Task: estimate the DFT (r2SCAN) result for Ba3CrN4 (Pbca).
Answer: n(Ba 5p) per atom summed over filled states 5.9, barycentre of the filled part of the Ba 5p band referenced to the valence band edge Ev -11.96 eV, n(Cr 3d) per atom summed over filled states 4.4, barycentre of the filled part of the Cr 3d band referenced to the valence band edge Ev -2.84 eV, n(N 2p) per atom summed over filled states 4.4 and barycentre of the filled part of the N 2p band referenced to the valence band edge Ev -1.65 eV

Q: What does DFT (r2SCAN) give for Ag₃NaS₂ (No. 227)?
A: The n(Ag 4d) per atom summed over filled states is 9.8, the barycentre of the filled part of the Ag 4d band referenced to the valence band edge Ev is -3.77 eV, the n(S 3p) per atom summed over filled states is 5.0 and the barycentre of the filled part of the S 3p band referenced to the valence band edge Ev is -2.64 eV.

Task: estimate the DFT (r2SCAN) result for AlC₂GeMo₄ (No. 187).
Answer: n(Mo 4d) per atom summed over filled states 5.2, band center ε_4d − EF of occupied Mo states -3.62 eV, n(Al 3p) per atom summed over filled states 2.1, band center ε_3p − EF of occupied Al states -3.65 eV, n(Ge 4s) per atom summed over filled states 1.4 and band center ε_4s − EF of occupied Ge states -9.34 eV

Q: What does r2SCAN+rVV10 give for Tl2BiGaI6 (R3)?
A: The n(Ga 4s) per atom summed over filled states is 1.9, the barycentre of the filled part of the Ga 4s band referenced to the valence band edge Ev is -4.10 eV, the n(Ga 4p) per atom summed over filled states is 1.2, the n(I 5p) per atom summed over filled states is 5.2 and the barycentre of the filled part of the I 5p band referenced to the valence band edge Ev is -2.49 eV.

Q: What does r2SCAN+rVV10 give for I₆KLi₂Tl₃ (No. 12)?
A: The n(K 3p) per atom summed over filled states is 6.0, the barycentre of the filled part of the K 3p band referenced to the valence band edge Ev is -13.21 eV, the n(Tl 6s) per atom summed over filled states is 2.0, the barycentre of the filled part of the Tl 6s band referenced to the valence band edge Ev is -4.23 eV, the n(Tl 6p) per atom summed over filled states is 0.9 and the n(I 5p) per atom summed over filled states is 5.5.

Q: What does DFT (r2SCAN) give for GeP₂Zr₆ (No. 189)?
A: The n(P 3p) per atom summed over filled states is 3.8 and the band center ε_3p − EF of occupied P states is -4.16 eV.

Task: estimate the DFT (r2SCAN) result for Ba₆GaSi₂ (No. 71).
Answer: n(Ba 5p) per atom summed over filled states 6.0, band center ε_5p − EF of occupied Ba states -14.19 eV, n(Ga 4s) per atom summed over filled states 1.7, band center ε_4s − EF of occupied Ga states -5.18 eV, n(Ga 4p) per atom summed over filled states 3.2 and band center ε_4p − EF of occupied Ga states -0.60 eV

Task: estimate the r2SCAN+rVV10 result for C₂₂H₃₂CuF₂N₄O₆ (No. 2).
Answer: n(N 2p) per atom summed over filled states 3.9, barycentre of the filled part of the N 2p band referenced to the valence band edge Ev -6.05 eV, n(H 1s) per atom summed over filled states 0.6, barycentre of the filled part of the H 1s band referenced to the valence band edge Ev -6.57 eV, n(Cu 3d) per atom summed over filled states 9.3 and barycentre of the filled part of the Cu 3d band referenced to the valence band edge Ev -2.19 eV

Q: What does r2SCAN+rVV10 give for HfNi₂Te₃ (No. 11)?
A: The n(Ni 3d) per atom summed over filled states is 8.9, the band center ε_3d − EF of occupied Ni states is -1.90 eV, the n(Hf 5d) per atom summed over filled states is 3.1, the band center ε_5d − EF of occupied Hf states is -2.85 eV, the n(Te 5s) per atom summed over filled states is 1.8 and the band center ε_5s − EF of occupied Te states is -11.52 eV.

Q: What does DFT (r2SCAN) give for Ca₂Cu₃Ga₅ (No. 115)?
A: The n(Cu 3d) per atom summed over filled states is 9.8, the band center ε_3d − EF of occupied Cu states is -3.25 eV, the n(Ga 4s) per atom summed over filled states is 1.2, the band center ε_4s − EF of occupied Ga states is -6.39 eV, the n(Ga 4p) per atom summed over filled states is 2.5 and the band center ε_4p − EF of occupied Ga states is -3.18 eV.

Q: What does DFT (r2SCAN) give for Mg₂Pd₃Sn₃ (No. 193)?
A: The n(Pd 4d) per atom summed over filled states is 9.4, the band center ε_4d − EF of occupied Pd states is -3.66 eV, the n(Sn 5s) per atom summed over filled states is 1.6, the band center ε_5s − EF of occupied Sn states is -7.35 eV, the n(Sn 5p) per atom summed over filled states is 2.8 and the band center ε_5p − EF of occupied Sn states is -3.32 eV.

Q: What does DFT (r2SCAN) give for B₃CeH₁₂ (No. 226)?
A: The n(H 1s) per atom summed over filled states is 0.9 and the barycentre of the filled part of the H 1s band referenced to the valence band edge Ev is -4.99 eV.

Task: estimate the DFT (r2SCAN) result for Ga2O(PO4) (P-1).
Answer: n(O 2p) per atom summed over filled states 5.0 and barycentre of the filled part of the O 2p band referenced to the valence band edge Ev -3.60 eV

Q: What does DFT (r2SCAN) give for Ni₈P₂Pt (No. 8)?
A: The n(Ni 3d) per atom summed over filled states is 8.9, the band center ε_3d − EF of occupied Ni states is -2.04 eV, the n(Pt 5d) per atom summed over filled states is 9.1, the band center ε_5d − EF of occupied Pt states is -3.62 eV, the n(P 3p) per atom summed over filled states is 3.7 and the band center ε_3p − EF of occupied P states is -5.90 eV.

Q: What does DFT (r2SCAN) give for KZn4Sb3O12 (R3)?
A: The n(Sb 5p) per atom summed over filled states is 1.1, the barycentre of the filled part of the Sb 5p band referenced to the valence band edge Ev is -4.55 eV, the n(O 2p) per atom summed over filled states is 5.2 and the barycentre of the filled part of the O 2p band referenced to the valence band edge Ev is -2.40 eV.

Task: estimate the r2SCAN+rVV10 result for Tl2Np2ZrSe6 (C2/m).
Answer: n(Tl 6s) per atom summed over filled states 1.9, barycentre of the filled part of the Tl 6s band referenced to the valence band edge Ev -5.29 eV, n(Tl 6p) per atom summed over filled states 0.9, n(Np 6d) per atom summed over filled states 2.0, n(Np 5f) per atom summed over filled states 4.2 and barycentre of the filled part of the Np 5f band referenced to the valence band edge Ev -0.89 eV

Task: estimate the r2SCAN+U result for Br₈LiNpSn₂ (No. 10).
Answer: n(Br 4p) per atom summed over filled states 5.4 and barycentre of the filled part of the Br 4p band referenced to the valence band edge Ev -2.57 eV

Task: estimate the DFT (r2SCAN) result for Ir₅O₂₈Y₁₁ (No. 1).
Answer: n(Y 4d) per atom summed over filled states 1.1, band center ε_4d − EF of occupied Y states -3.90 eV, n(Ir 5d) per atom summed over filled states 6.5, band center ε_5d − EF of occupied Ir states -4.01 eV, n(O 2p) per atom summed over filled states 4.9 and band center ε_2p − EF of occupied O states -3.67 eV

Task: estimate the r2SCAN+rVV10 result for C₁₆H₁₀N₂O₃ (No. 2).
Answer: n(C 2p) per atom summed over filled states 2.7, barycentre of the filled part of the C 2p band referenced to the valence band edge Ev -4.94 eV, n(H 1s) per atom summed over filled states 0.7, barycentre of the filled part of the H 1s band referenced to the valence band edge Ev -5.69 eV, n(O 2p) per atom summed over filled states 4.5 and barycentre of the filled part of the O 2p band referenced to the valence band edge Ev -3.58 eV

Q: What does r2SCAN+rVV10 give for In₂ScTe₄Y (No. 10)?
A: The n(Y 4d) per atom summed over filled states is 1.9, the n(Sc 3d) per atom summed over filled states is 1.7, the band center ε_3d − EF of occupied Sc states is -3.15 eV, the n(In 5s) per atom summed over filled states is 1.9, the band center ε_5s − EF of occupied In states is -4.37 eV and the n(In 5p) per atom summed over filled states is 1.1.

Task: estimate the DFT (r2SCAN) result for AgCl₆Ru (No. 148).
Answer: n(Ag 4d) per atom summed over filled states 9.8, barycentre of the filled part of the Ag 4d band referenced to the valence band edge Ev -2.20 eV, n(Ru 4d) per atom summed over filled states 6.1, barycentre of the filled part of the Ru 4d band referenced to the valence band edge Ev -3.77 eV, n(Cl 3p) per atom summed over filled states 5.3 and barycentre of the filled part of the Cl 3p band referenced to the valence band edge Ev -2.37 eV

Q: What does DFT (r2SCAN) give for LaNiPdGa (P-6m2)?
A: The n(Pd 4d) per atom summed over filled states is 9.2, the band center ε_4d − EF of occupied Pd states is -3.63 eV, the n(Ga 4s) per atom summed over filled states is 1.2, the band center ε_4s − EF of occupied Ga states is -6.98 eV, the n(Ga 4p) per atom summed over filled states is 2.3 and the band center ε_4p − EF of occupied Ga states is -2.82 eV.

Q: What does DFT (r2SCAN) give for Nb₄Zn₅ (No. 139)?
A: The n(Nb 4d) per atom summed over filled states is 4.6, the band center ε_4d − EF of occupied Nb states is -1.83 eV, the n(Zn 3d) per atom summed over filled states is 9.9 and the band center ε_3d − EF of occupied Zn states is -7.19 eV.

Task: estimate the DFT (r2SCAN) result for SSe₂Y₄Zn (No. 10).
Answer: n(Y 4d) per atom summed over filled states 2.2, band center ε_4d − EF of occupied Y states -2.76 eV, n(Zn 3d) per atom summed over filled states 9.9, band center ε_3d − EF of occupied Zn states -7.23 eV, n(Se 4p) per atom summed over filled states 4.6 and band center ε_4p − EF of occupied Se states -4.64 eV